Simulation summary

[PET-OMat-S+D3(BJ) (machine-learned potential)] Hg2Zn3S2Te3 (Imm2, #44), (010) facet, slab thickness = 8.5 Å: surface energy γ = 0.4 J m⁻²
[PBEsol+D3(BJ)] Li2SrSnSe4 (I-42m, #121), (100) facet, slab thickness = 7.0 Å (remark: doubtful: it includes the strain energy of another functional's geometry): surface energy γ = 0.6 J m⁻²
[HSE06] Ti3In2Se6 (C2/m), (010) surface, 16.0 Å film (remark: doubtful: it includes the strain energy of another functional's geometry): surface energy γ = 0.4 J m⁻²
[r²SCAN] Rh3Sn4 (R-3m, #166), (10-11) facet, slab thickness = 10.5 Å: surface energy γ = 1.0 J m⁻²
[HISS+SOC] IrF3 (iridium(III) fluoride) (R-3c, #167), (11-20) facet, slab thickness = 7.4 Å (remark: doubtful: it includes the strain energy of another functional's geometry): surface energy γ = 1.3 J m⁻²
[HISS] Ag4Cu3 (I4mm, #107), (100) facet, slab thickness = 7.1 Å (remark: doubtful: it includes the strain energy of another functional's geometry): surface energy γ = 1.1 J m⁻²
[r2SCAN+SOC] RbCdInCl6 (P312, #149), (11-20) facet, slab thickness = 6.7 Å (remark: doubtful: it includes the strain energy of another functional's geometry): surface energy γ = 0.2 J m⁻²
[LDA] Ag3AsSe4 (Pmn2_1, #31), (100) facet, slab thickness = 15.9 Å (remark: doubtful: it includes the strain energy of another functional's geometry): surface energy γ = 0.3 J m⁻²
[HSE06] TiPt8 (I4/mmm, #139), (100) facet, slab thickness = 8.3 Å (remark: doubtful: it includes the strain energy of another functional's geometry): surface energy γ = 2.3 J m⁻²
[PET-OMAD-S (machine-learned potential)] V4InC2Sb (P-6m2, #187), (11-20) facet, slab thickness = 7.7 Å: surface energy γ = 2.1 J m⁻²
[HISS] PaO2 (Fm-3m), (110) surface, 7.6 Å film (remark: doubtful: it includes the strain energy of another functional's geometry): surface energy γ = 1.4 J m⁻²
[HSE06] Ni6Zn2Ge (P-62m, #189), (10-10) facet, slab thickness = 17.6 Å (remark: doubtful: it includes the strain energy of another functional's geometry): surface energy γ = 1.8 J m⁻²
[MACE-MPA-0 (machine-learned potential)] Pd6ZnIn5 (C2/m, #12), (010) facet, slab thickness = 13.7 Å: surface energy γ = 0.6 J m⁻²
[PET-OMAD-S+D3(BJ) (machine-learned potential)] In2Al2AsSb3 (P1, #1), (010) facet, slab thickness = 11.0 Å: surface energy γ = 0.7 J m⁻²
[HSE06] Cr4Ru (I4/m), (100) surface, 9.6 Å film (remark: doubtful: it includes the strain energy of another functional's geometry): surface energy γ = 3.3 J m⁻²
[PET-OMAD-S (machine-learned potential)] Y4AuCu2Zn (R-3m, #166), (10-10) facet, slab thickness = 4.3 Å: surface energy γ = 1.1 J m⁻²